Simulation summary

r2SCAN+rVV10 run on CsRbSc₂O₄ (space group P4/nmm, No. 129) finished: net magnetization = 0.0 μB/atom
DFT (r2SCAN) run on 1T-VSe2 (space group P-3m1) (remark: the magnetic order is undecided) finished: net magnetization = 0.4 μB/atom
r2SCANh run on LiSi₆N₄ (space group Cc, No. 9) finished: net magnetization = 0.0 μB/atom
DFT (r2SCAN) run on K₂Pb₂(SO₄)₃ (space group I2₁3, No. 199) finished: net magnetization = 0.0 μB/atom
r2SCAN+rVV10 run on Rb₄Gd₂MgHfO₈ (space group Cmcm, No. 63) finished: net magnetization = 0.0 μB/atom
r2SCAN+rVV10 run on ScHfAsP (space group P4/nmm, No. 129) finished: net magnetization = 0.0 μB/atom
DFT (r2SCAN) run on U₄Zr₅C₉ (space group P-31m, No. 162) (remark: the magnetic order is undecided) finished: net magnetization = 0.1 μB/atom
r2SCAN+U+rVV10 run on Cu₅Ga₅O₁₀N₂ (space group P2/m, No. 10) finished: net magnetization = 0.0 μB/atom
HSE06+D3 run on copper monoiodide (space group Cmcm, No. 63) finished: net magnetization = 0.0 μB/atom
HSEsol run on Cd₁₅Zn₁₆AlPTe₃₁ (space group P1, No. 1) finished: net magnetization = 0.0 μB/atom
DFT (r2SCAN) run on Ag₂Co₂Te₅Se (space group Pmmn, No. 59) finished: net magnetization = 0.1 μB/atom
DFT (r2SCAN) run on ScTiN₂ (space group I4₁/amd, No. 141) finished: net magnetization = 0.0 μB/atom
r2SCAN+rVV10 run on tantalum carbosulfide (space group P321, No. 150) finished: net magnetization = 0.0 μB/atom
DFT (r2SCAN) run on MoAl₄ (space group Im-3m, No. 229) finished: net magnetization = 0.0 μB/atom
DFT (r2SCAN) run on Ti₉Si₁₂Se₂S (space group F222, No. 22) finished: net magnetization = 0.0 μB/atom
r2SCAN+U run on orthorhombic barium cerium oxide (space group Pnma, No. 62) finished: net magnetization = 0.0 μB/atom